First-principles data

| crystal | symmetry | case | experimental value | method | remark | result |
|---|---|---|---|---|---|---|
| LiScIrSb | F-43m | - | - | vdW-DF3-opt2 | doubtful: it includes the strain energy of another functional's geometry | energy of formation -0.79 eV/atom |
| CsK2Au3Sb2 | R-3m | Ba substituting for Cs, 1 in 4 | - | HSE06 hybrid DFT | - | computed widest gap near the Fermi level 1.005 eV; computed gap between filled and empty levels 0.000 eV |
| PtHfS$_4$ | C2/m | - | - | rev-vdW-DF2 | - | hole mass (harmonic mean over directions) 0.660 m_e |
| Pt$_3$SnS$_8$ | - | two-dimensional (2D) nanosheet | - | HSE03+SOC | - | computed widest gap near the Fermi level 2.180 eV; computed gap between filled and empty levels 2.180 eV |
| TaNiGe | Pnma | - | - | HSE06 hybrid DFT | - | computed band gap 0.00 eV |
| Sn$_3$Ni$_2$RhLa$_3$(10$\bar{1}$0) slab | P$\bar{6}$2m | 6.4 Å thick film | - | r2SCAN meta-GGA | - | work function 2.56 eV |
| Mg6Ir2Rh | - | (0001) film, about 8 Å thick (on the ordered crystal's own axes), with Hg for the outermost Mg | - | DFT (PBEsol) | - | mean distance to the nearest neighbour 2.658 Å; height between the outermost atoms 6.874 Å; distance from a replaced site to the nearest atom of the rest of the film 2.716 Å |
| InYO$_3$ | P6$_3$cm | Ta incorporated on the Y sublattice (site 2 of 2), 1 of 6 replaced | - | r2SCAN meta-GGA | doubtful | net spin moment of the cell 0.252 μB; largest spin moment on one atom 0.023 μB |
| Ti2In5 | P4/mbm | - | - | r2SCAN meta-GGA | - | density of states within about 0.4 eV of the Fermi level 0.618 states/eV per atom |
| BiSc$_2$Se | R$\bar{3}$m | Ta incorporated on the Sc sublattice, 1 of 14 replaced | - | MACE-MPA-0 (machine-learned potential) | - | substitution energy 3.01 eV |
| NaCl-type LiI(110) slab | - | 4.2 Å thick film | bulk LiI (NaCl structure, Fm-3m): band gap = 6.1 eV | evGW0@r2SCAN | doubtful | computed smallest direct gap 7.194 eV |
| Ag$_2$CuLiCl$_4$ | I$\bar{4}$2m | - | - | GFN1-xTB (tight binding) | - | elastic Debye temperature 155.2 K |